Computed values

[r²SCAN+rVV10] free-standing HfO2 slab (parent phase: monoclinic P21/c, orientation: (100), cation layers: 6), 1x2 slab supercell without adsorbates (remark: not checked against measurements): mean nearest-neighbor cation–anion distance in cation layer 1 from the surface (two-face average) = 2.074 Å, mean nearest-neighbor cation–anion distance in cation layer 2 from the surface (two-face average) = 2.121 Å, mean nearest-neighbor cation–anion distance in cation layer 3 from the surface (two-face average) = 2.126 Å
[r²SCAN+rVV10] I41/amd TiO2 (anatase) as a freestanding (112) slab 6 cation layers thick, 1 H2O adsorbed on each surface per 29 Å² cell (remark: not checked against measurements): mean nearest-neighbor cation–anion distance in cation layer 1 from the surface (two-face average) = 1.892 Å, mean nearest-neighbor cation–anion distance in cation layer 2 from the surface (two-face average) = 1.940 Å, mean nearest-neighbor cation–anion distance in cation layer 3 from the surface (two-face average) = 1.944 Å
[r²SCAN+rVV10] vacuum-separated Hf0.5Zr0.5O2 (101) slab containing 8 cation planes and constructed from the non-centrosymmetric orthorhombic structure (space group Pca2_1), polar axis [001], Hf planes alternating with Zr planes, NH-for-O substitution at a coverage of 3 per 37 Å² on each surface (remark: not checked against measurements; it may have no barrier to the lower form; only metastable): layer-averaged bond length for cation layer 1 (layer 1 at the positive polar face) = 2.103 Å, layer-averaged bond length for cation layer 2 (layer 1 at the positive polar face) = 2.137 Å, layer-averaged bond length for cation layer 3 (layer 1 at the positive polar face) = 2.136 Å, layer-averaged bond length for cation layer 4 (layer 1 at the positive polar face) = 2.133 Å, layer-averaged bond length for cation layer 5 (layer 1 at the positive polar face) = 2.120 Å, layer-averaged bond length for cation layer 6 (layer 1 at the positive polar face) = 2.137 Å
[r²SCAN+rVV10] vacuum-separated ZrO2 (110) slab containing 8 cation planes and constructed from the non-centrosymmetric orthorhombic structure (space group Pca2_1), bulk P along [001], NH3 surface density of 3 per 37 Å² on each of the two faces (remark: not checked against measurements): mean nearest-neighbor cation–anion distance in cation layer 1 from the surface (two-face average) = 2.135 Å, mean nearest-neighbor cation–anion distance in cation layer 2 from the surface (two-face average) = 2.149 Å, mean nearest-neighbor cation–anion distance in cation layer 3 from the surface (two-face average) = 2.144 Å, mean nearest-neighbor cation–anion distance in cation layer 4 from the surface (two-face average) = 2.147 Å
[r²SCAN+rVV10] free-standing (01-12)-cut membrane of corundum-structured Al2O3 (R-3c) comprising 8 cationic layers, indexed with a = 4.8 Å, b = 4.8 Å, c = 13.0 Å, coverage of 1 HCl per 24 Å² on each surface (remark: not checked against measurements): mean nearest-neighbor cation–anion distance in cation layer 1 from the surface (two-face average) = 1.924 Å, mean nearest-neighbor cation–anion distance in cation layer 2 from the surface (two-face average) = 1.905 Å, mean nearest-neighbor cation–anion distance in cation layer 3 from the surface (two-face average) = 1.894 Å, mean nearest-neighbor cation–anion distance in cation layer 4 from the surface (two-face average) = 1.899 Å
[r²SCAN+rVV10] a free-standing (11-20) film of 10 cation layers cut from wurtzite (P63mc) ZnO, with 3 HF taken up on each face per 29 Å² cell (remark: not checked against measurements): mean nearest-neighbor cation–anion distance in cation layer 1 from the surface (two-face average) = 2.007 Å, mean nearest-neighbor cation–anion distance in cation layer 2 from the surface (two-face average) = 1.969 Å, mean nearest-neighbor cation–anion distance in cation layer 3 from the surface (two-face average) = 1.970 Å, mean nearest-neighbor cation–anion distance in cation layer 4 from the surface (two-face average) = 1.969 Å, mean nearest-neighbor cation–anion distance in cation layer 5 from the surface (two-face average) = 1.969 Å
[r²SCAN+rVV10] unsupported w-GaN(0001) film (P6_3mc, 4 cation layers), 2×2 supercell, 3 F⁻ adsorbed on the positive surface and as many H⁺ on the negative surface per 35 Å² cell (remark: not checked against measurements): layer-averaged bond length for cation layer 1 (layer 1 at the positive polar face) = 1.981 Å, layer-averaged bond length for cation layer 2 (layer 1 at the positive polar face) = 1.950 Å, layer-averaged bond length for cation layer 3 (layer 1 at the positive polar face) = 1.949 Å, layer-averaged bond length for cation layer 4 (layer 1 at the positive polar face) = 1.937 Å
[r²SCAN+rVV10] free-standing β-Ga2O3 (001) slab (C2/m phase) with 5 cation layers, indexing cell: 12.2 × 3.0 × 5.8 Å, adsorbates: none (remark: not checked against measurements): ⟨d_bond⟩ in cation layer 1 from the higher-E_vac face = 1.867 Å, ⟨d_bond⟩ in cation layer 2 from the higher-E_vac face = 1.913 Å, ⟨d_bond⟩ in cation layer 3 from the higher-E_vac face = 1.932 Å, ⟨d_bond⟩ in cation layer 4 from the higher-E_vac face = 1.881 Å, ⟨d_bond⟩ in cation layer 5 from the higher-E_vac face = 1.857 Å